Formula	Space group	System	Theory	Result
Sc4RhPd2Ga	R-3m	Al substituting for Ga, 1 in 4	r2SCAN meta-GGA	density of states N(E) averaged over approximately E_F ± 0.4 eV 0.561 states/eV per atom
Ti6Ge2Si	P31m	V_Si^×, 54-atom cell	r2SCAN meta-GGA	density of states N(E) averaged over approximately E_F ± 0.4 eV 0.686 states/eV per atom
Ni5Pd4Fe2Mn	P4/mmm	-	optPBE-vdW	density of states N(E) averaged over approximately E_F ± 0.4 eV 0.928 states/eV per atom; near-E_F spin polarization -40.82 %; maximum site-projected spin moment 3.303 μ_B
In2GeSTe2	I4mm	Br substituting for S, 1 in 5	rMS-RPBEl	density of states N(E) averaged over approximately E_F ± 0.4 eV 0.388 states/eV per atom